Calculated properties

crystal, symmetry, theory, bulk modulus B_0 [GPa]
monoclinic Au4 Bi1 In4 Sn3, #6, PBEsol, 62
Si2Sb2Te3S3, P1, SevenNet-l3i5+D3(BJ) (machine-learned potential), 24
orthorhombic ordered Ba0.5Ca1.5Ge, #26, PBEsol, 34
trigonal Au2 C1 N1 V4, #164, PET-OMat-S (machine-learned potential), 179
monoclinic Rb2 Sn1 Te4 Zn2, #12, PBEsol, 23
cubic ordered Mg2Sn0.5Ge0.5O4, #216, MACE-MPA-0 (machine-learned potential), 154
Hf5ZrCo2, Cm, SevenNet-l3i5 (machine-learned potential), 118
orthorhombic Ag2 Au1 Rh1, #65, PET-OMat-S (machine-learned potential), 123
Ga4SeS3Te2, Cm, r2SCAN, 30
hexagonal Hf1 Pt1 Zn1, #189, SevenNet-0 (machine-learned potential), 152
rhombohedral Se1 Te2 Zr3, #155, PBEsol, 112
tetragonal Cl5 Cs2 Ni1, #107, r2SCAN, 12
orthorhombic Ca2 Mg1 S3, #71, PBEsol, 66
tetragonal Co1 Pt8, #139, PBEsol, 279
monoclinic Co2 Ni2 Ru1, #12, SevenNet-l3i5 (machine-learned potential), 235
triclinic Ag1 Au1 Hg2 S2, #2, MACE-MPA-0 (machine-learned potential), 20
hexagonal Al1 C2 P1 V4, #187, PBEsol, 205
tetragonal ordered CaRu2BSn0.5Si1.5, #107, PET-OMat-S (machine-learned potential), 133
HfTiGe2O8, Imm2, PBEsol, 228
orthorhombic Ir1 Ru1 Se6 Y8, #71, PET-MAD-S 1.6 (machine-learned potential), 61
monoclinic ordered In0.25Al0.75P0.5Sb0.5, #8, r2SCAN, 65
monoclinic ordered BeZnTe0.5S1.5, #8, PBEsol, 76
orthorhombic Ca2 Cd1 P1 Sb1, #36, PET-OMAD-S (machine-learned potential), 45
Y3Ir2Pd, Cmmm, PBEsol, 128